Computed values

r2SCAN+rVV10 predicts that rhombohedral YMgSc4Se8 (R3m) has a mean Y Bader volume of 15.0 Å^3, a mean Mg Bader volume of 7.0 Å^3, a mean Sc Bader volume of 11.6 Å^3 and a mean Se Bader volume of 36.2 Å^3. r2SCAN+U predicts that monoclinic Y2CoAlO6 (P21/c) has a mean Y Bader volume of 11.7 Å^3, a mean Co Bader volume of 7.1 Å^3, a mean Al Bader volume of 3.1 Å^3 and a mean O Bader volume of 11.4 Å^3. r2SCAN gives tetragonal HfRhIrGa (I-4m2) a mean Hf Bader volume of 11.7 Å^3, a mean Rh Bader volume of 17.3 Å^3, a mean Ir Bader volume of 20.5 Å^3 and a mean Ga Bader volume of 12.2 Å^3. r2SCAN predicts that tetragonal Li2MgHfO4 (I-4m2) has a mean Li Bader volume of 3.0 Å^3, a mean Mg Bader volume of 4.5 Å^3, a mean Hf Bader volume of 9.7 Å^3 and a mean O Bader volume of 14.5 Å^3.